According to hybrid DFT (HSE06), the neutral point defect V$_{Ba}$ (next to 3 I, 1 Pd and 2 Se) in Ba$_4$PdSeI$_2$ [P2/m, no. 10] (32 atoms per supercell, pure elements as reference) (remark: doubtful: it includes the strain energy of another functional's geometry) has a formation energy E$_f$ of 0.72 eV.
According to DFT-PBEsol, the neutral point defect V$_{Au}$ in Ta$_3$Nb$_2$Au [P4/mmm, no. 123] (24 atoms per supercell, pure elements as reference) has a formation energy E$_f$ of 2.39 eV.
At the DFT (r2SCAN) level, the neutral point defect As$_{i}$ in CsKZn$_2$As$_2$ [P-3m1, no. 164] (24 atoms per supercell, pure elements as reference) shows a formation energy E$_f$ of 1.58 eV.
At the hybrid DFT (HSE06) level, a neutral O vacancy (site 2 of 2) in Zr4O [R-3] (30-atom cell, Zr-rich) (remark: doubtful: it includes the strain energy of another functional's geometry) shows a formation energy E$_f$ of 0.06 eV.
According to DFT-PBEsol, the neutral point defect Cr$_{i}$ in SrCr$_2$As$_2$ [I4/mmm, no. 139] (25 atoms per supercell, pure elements as reference) (remark: not the ground state; doubtful) has a formation energy E$_f$ of 2.07 eV.
At the DFT (r2SCAN) level, a neutral Te vacancy (6-fold site) in Pd2Te3 [R-3m] (35-atom cell, Pd-rich) shows a formation energy E$_f$ of 0.99 eV.
According to DFT (r2SCAN), the neutral point defect V$_{Cu}$ in SrCu$_2$Se$_2$ [P-3m1, no. 164] (45 atoms per supercell, pure elements as reference) has a formation energy E$_f$ of -0.05 eV.
According to hybrid DFT (HSE06), the neutral point defect V$_{Au}$ (next to 4 In and 2 Sb) in Au$_4$In$_3$Sb [I4/mmm, no. 139] (32 atoms per supercell, pure elements as reference) (remark: doubtful: it includes the strain energy of another functional's geometry) has a formation energy E$_f$ of 0.30 eV.
According to hybrid DFT (HSE06), the neutral point defect Al$_{i}$ in CaAlAsO [P6$_3$mc, no. 186] (32 atoms per supercell, pure elements as reference) (remark: doubtful: it includes the strain energy of another functional's geometry) has a formation energy E$_f$ of 5.01 eV.
At the hybrid DFT (HSE06) level, the neutral point defect Ti$_{i}$ in Ti$_4$ZnInN$_2$ [P-6m2, no. 187] (32 atoms per supercell, pure elements as reference) (remark: doubtful: it includes the strain energy of another functional's geometry) shows a formation energy E$_f$ of 1.26 eV.
According to DFT (r2SCAN), the neutral point defect V$_{Cs}$ in Cs$_2$ZnSi [Cmcm, no. 63] (32 atoms per supercell, pure elements as reference) has a formation energy E$_f$ of 0.86 eV.
According to DFT (r2SCAN), the neutral point defect V$_{Se}$ (next to 1 Cd and 3 Zn) in CdHgZn$_6$Se$_8$ [P-42m, no. 111] (32 atoms per supercell, pure elements as reference) has a formation energy E$_f$ of 3.30 eV.
According to DFT (r2SCAN), a neutral Cu vacancy in BaPd2Cu3 [P6/mmm] (36-atom cell, from the pure elements) has a formation energy E$_f$ of 0.87 eV.
According to PET-OMat-S (machine-learned potential), the neutral point defect V$_{Zr}$ in Zr$_2$AgS$_4$ [I4$_1$/amd, no. 141] (28 atoms per supercell, pure elements as reference) has a formation energy E$_f$ of 3.48 eV.
At the DFT (r2SCAN) level, a neutral As interstitial in HfZrTiPdNi3As4 [P1] (33-atom cell, from the pure elements) shows a formation energy E$_f$ of 2.11 eV.
At the r2SCAN+D3(BJ) level, the neutral point defect Vac$_{S}$ (site 4 of 4) in TaWV$_2$S$_8$ [P-6m2, no. 187] (36 atoms per supercell, pure elements as reference) (remark: doubtful) shows a formation energy E$_f$ of 3.72 eV.
At the OFR2 level, the neutral point defect V$_{La}$ (3-fold site) in La$_5$Ir$_2$Sb [Fmmm, no. 69] (32 atoms per supercell, pure elements as reference) (remark: doubtful: it includes the strain energy of another functional's geometry) shows a formation energy E$_f$ of 1.87 eV.
At the r2SCAN+D4 level, a neutral Al vacancy (site 5 of 6) in Al6PAs3Sb2 [P3m1] (48-atom cell, from the pure elements) (remark: doubtful) shows a formation energy E$_f$ of 3.49 eV.
At the r2SCAN+SOC level, the neutral point defect V$_{Pt}$ in Pt$_3$Pd$_5$ [R-3m, no. 166] (supercell size: 32 atoms, chemical potential limit: Pt-rich) (remark: doubtful: it includes the strain energy of another functional's geometry) shows a formation energy E$_f$ of 1.45 eV.
According to hybrid DFT (HSE06), the neutral point defect B$_{i}$ in Ti$_3$ZnCN [P-3m1, no. 164] (48 atoms per supercell, pure elements as reference) (remark: doubtful: it includes the strain energy of another functional's geometry) has a formation energy E$_f$ of -0.08 eV.
According to DFT-PBEsol, the neutral point defect V$_{Al}$ (site 4 of 6) in Re$_4$Al$_{11}$ [P-1, no. 2] (supercell size: 30 atoms, chemical potential limit: Re-rich) has a formation energy E$_f$ of 2.13 eV.
According to mBEEF, a neutral Rb vacancy in RbBrCl2 [R-3m] (48-atom cell, from the pure elements) (remark: doubtful: it includes the strain energy of another functional's geometry) has a formation energy E$_f$ of 5.42 eV.
According to r2SCAN+D3(BJ)-ATM, a neutral In-on-As antisite (next to 4 Ga) in InGaAs2 [Pmm2] (24-atom cell, from the pure elements) has a formation energy E$_f$ of 2.38 eV.
According to PET-OMat-S (machine-learned potential), the neutral point defect V$_{Sb}$ (site 2 of 4) in In$_5$Al$_2$Sb$_7$ [Imm2, no. 44] (28 atoms per supercell, pure elements as reference) has a formation energy E$_f$ of 2.63 eV.
According to hybrid DFT (HSE06), the neutral point defect V$_{Co}$ in ScCo$_2$C [P6$_2$22, no. 180] (36 atoms per supercell, pure elements as reference) (remark: doubtful: it includes the strain energy of another functional's geometry) has a formation energy E$_f$ of 0.41 eV.
According to DFT (r2SCAN), the neutral point defect V$_{Ge}$ (next to 1 Ge and 3 Si) in GeSi$_2$ [Amm2, no. 38] (supercell size: 36 atoms, chemical potential limit: Ge-rich) has a formation energy E$_f$ of 4.00 eV.
At the hybrid DFT (HSE06) level, the neutral point defect V$_{Nb}$ in Hf$_2$NbAg [P4/mmm, no. 123] (32 atoms per supercell, pure elements as reference) (remark: doubtful: it includes the strain energy of another functional's geometry) shows a formation energy E$_f$ of 2.02 eV.
At the PET-OMat-S+D3(BJ) (machine-learned potential) level, the neutral point defect V$_{As}$ (next to 3 Al and 1 Ga) in GaAl$_3$As$_3$Sb [P3m1, no. 156] (32 atoms per supercell, pure elements as reference) shows a formation energy E$_f$ of 3.64 eV.
At the DFT-PBEsol level, the neutral point defect V$_{Si}$ (site 4 of 4) in ordered Ge$_{0.75}$Si$_{0.25}$ [Pm, no. 6] (supercell size: 64 atoms, chemical potential limit: Si-rich) (remark: doubtful) shows a formation energy E$_f$ of 2.40 eV.
According to r2SCAN+D3(BJ)-ATM+SOC, the neutral point defect V$_{C}$ (next to 6 Hf) in Hf$_3$Zr$_2$C$_4$N [R-3m, no. 166] (30 atoms per supercell, pure elements as reference) (remark: doubtful: it includes the strain energy of another functional's geometry) has a formation energy E$_f$ of 1.69 eV.
According to hybrid DFT (HSE06), the neutral point defect V$_{Zn}$ (site 1 of 7) in CdZn$_7$SeTe$_7$ [P1, no. 1] (32 atoms per supercell, pure elements as reference) (remark: doubtful: it includes the strain energy of another functional's geometry) has a formation energy E$_f$ of 3.22 eV.
At the DFT-PBEsol level, the neutral point defect Ir$_{i}$ in La$_2$Ir$_4$AsP$_3$ [P-4m2, no. 115] (30 atoms per supercell, pure elements as reference) (remark: doubtful: the cell, or its vacuum, may be too small for this result) shows a formation energy E$_f$ of 3.45 eV.